First-principles data

r2SCAN+rVV10 run on orthorhombic SiH2Cl2 (Pbcn) finished: formation energy = -0.77 eV per atom
r²SCAN run on rhombohedral Cd2Co3O8 (R-3m) finished: formation energy = -1.17 eV per atom
HSE06 run on tetragonal KMn2Zn2As3 (P4mm) finished: formation energy = -0.49 eV per atom
r2SCAN+U run on SrNiO2 (Fd-3m) finished: formation energy = -1.96 eV per atom
r2SCAN+U run on triclinic Li5Fe4O9 (P1) finished: formation energy = -1.84 eV per atom
r2SCAN+rVV10 run on elpasolite Cs2KScCl6 (Fm-3m) finished: formation energy = -2.48 eV per atom
r²SCAN run on NaNbB2O6 (Pna21) finished: formation energy = -2.64 eV per atom
r2SCAN+U+rVV10 run on tetragonal CsVF4 (P4/mmm) finished: formation energy = -3.22 eV per atom